compound, system, theory, remark, result
amorphous HfO2 surface bearing 6.7 OH groups per nm², "butylsilane adsorbed, supercell area of 1.19 nm²", r²SCAN+rVV10, not checked against measurements; one patch of a glass that a learned potential made, molecular adsorption energy (negative if bound) -0.85 eV
low-cristobalite SiO2(101) carrying 4.9 Si-H moieties per nm², "reaction Si-H* + HfCp(NMe2)3 → Si-NMe2* + HfH(C5H5)(NMe2)2 (HfCp(NMe2)3 = (cyclopentadienyl)tris(dimethylamido)hafnium), supercell area of 1.63 nm²", HSE06-D3(BJ)//r²SCAN+rVV10, not checked against measurements, reaction energy (from the separated reactants to the adsorbed products) -0.18 eV; reaction energy (from the separated reactants to the separated products) 0.00 eV; desorption energy of the gaseous product 0.19 eV
pristine TiN(100), "H2 adsorbed on a full inhibitor layer of 1,3-dimethylimidazol-2-ylidene (bound by IMe → C5H7N2* + ½ H2; 3.4 per nm²), at a gas pressure of 10 Pa, in a 1.78 nm² simulation cell", transition-state theory on optB88-vdW//r²SCAN+rVV10, r2SCAN+rVV10 missed its lab check on layers' densities and losses, "log10 of the equilibrium fractional coverage by the intact molecule, ignoring reactions (250 °C) -7.6"
bare (111) face of copper, "reaction AlEt3 → AlEt2* + Et* (AlEt3 = triethylaluminium) at a full inhibitor layer of aniline (bound by aniline → C6H6N* + ½ H2; 5.4 per nm²), at a gas pressure of 10 Pa, in a 1.48 nm² simulation cell", transition-state theory on rev-vdW-DF2//r²SCAN+rVV10, "not checked against measurements; a structure isn't fully relaxed; a surface atom is drawn up, over an unknown barrier; an inhibitor lifts off the surface, over an unknown barrier; from a constrained structure, not a true saddle; includes a rearrangement of the surface; the inhibitors move aside, over an unknown barrier; with estimated vibrations", log10 of the rate constant of the reaction from the adsorbed state in s⁻¹ (250 °C) -26.7
bare (0001) face of ruthenium, "bis(ethylcyclopentadienyl)ruthenium adsorbed on a full inhibitor layer of FC6H4NH2 (bound by FC6H4NH2 → C6H5NF* + ½ H2; 2.5 per nm²), supercell area of 1.57 nm²", r²SCAN+rVV10, -, shortest distance from the molecule's H to an inhibitor's F 2.36 Å; height of the precursor's Ru above the undisturbed layer's top heavy atom 0.3 Å; net Bader charge of the adsorbed molecule 0.02 e
bare (110) face of tungsten, "reaction C11H26NSi* + H2O → C11H27NSi + OH* at a full inhibitor layer of (dimethylamino)dimethyl(octyl)silane (bound by SiMe2(nOct)(NMe2) → SiC11H26N* + CH3*; 1.3 per nm²), supercell area of 1.48 nm²", r²SCAN+rVV10, this method missed its lab check on layers' densities and losses; crowded by its periodic images; the products lie above the transition state, activation barrier (from the adsorbed state) 0.62 eV; transition-state energy (relative to the separated reactants) 0.31 eV